According to PBEsol on HSE06 geometries, Cr_{Si} in 3C-SiC (3C, charge state +1, spin-1/2, near-D2d point group) has a summed spin population Σρ(C) of -0.16 electrons, a summed spin population Σρ(Cr) of 1.08 electrons and a summed spin population Σρ(Si) of 0.08 electrons.